Simulation summary

Compound  Symmetry  Case  Functional  Remark  Result
Zr–O bond cleavage in Zr(OH)3-OZr(OH)3 (a cluster model of ZrO2) by F⁻ in aqueous solution  -  extra explicit waters: 3, etchant: 1 M, path: new group binds to the metal first  LC-ωPBE-D3(BJ)/SMD//B3LYP-D4  this method missed its lab check; includes the metal's uptake of water; the metal may hold too few waters; forms with a further bridge, which can be much lower, were left out  Gibbs energy of the reactant complex relative to the separated reactants (25 °C) -29.7 kJ/mol; Gibbs energy of the first transition state relative to the separated reactants (Zr-F forms, 25 °C) -17.7 kJ/mol; Gibbs energy of the intermediate relative to the separated reactants (with the bond whole and a new group other than water on the metal, 25 °C) -96.7 kJ/mol; Gibbs energy of the second transition state relative to the separated reactants (Zr-O breaks, 25 °C) -43.5 kJ/mol
thermal ALD of W on W(110) from W(CH3)6, then CH3OH  -  doses: 10 Pa for 2 s then 100 Pa for 10 s, with 5 s purges  a mean-field microkinetic model on RPBE//rev-vdW-DF2 (worse than guessing on published processes)  this model missed its lab check; the model has no sink for the precursor's carbon, so any that stays limits growth; saturation is unsure, as dense layers rebuild the surface; no growth of W, with solid C favoured; that may be false, as this functional puts deposition too far uphill  net W growth per cycle (200 °C) 0.00 atoms/nm²; net W growth per cycle (300 °C) 0.00 atoms/nm²; net W growth per cycle (400 °C) 0.00 atoms/nm²
wurtzite ZnO  P63mc  Cu on Zn's site next to Si on Zn's site, charge +2, C1 symmetry, local vibrational mode: the 3rd highest of 4, mainly a stretch of O-Si  r2SCAN  its lab check passed, but had no case like this  harmonic wavenumber 811 cm-1; harmonic wavenumber (³⁰Si in place of ²⁸Si at the defect's Si) 799 cm-1; harmonic wavenumber (¹⁸O in place of ¹⁶O at an O 1.67 Å from the defect's Si) 800 cm-1
amorphous In-Ga-Zn oxide (In:Ga:Zn = 1:4:1)  -  O atom (bonded to 2 In and 2 Ga; to 1 In and 2 Ga without the defect; 3.36 Å from the defect) at an O vacancy holding one H (charge -1; as H on metal; the missing O was bonded to 1 In and 2 Ga; nearest metals In at 1.8 Å, Ga at 1.8 Å, Ga at 2.4 Å, Ga at 3.2 Å and Ga at 3.3 Å)  LAK on r2SCAN geometries  such values missed their lab check; a learned potential made the glass; metals trap two of the electrons, and in HSE06 such forms are almost never as stable as charge +1  quadrupole coupling C_Q of ¹⁷O 2.70 MHz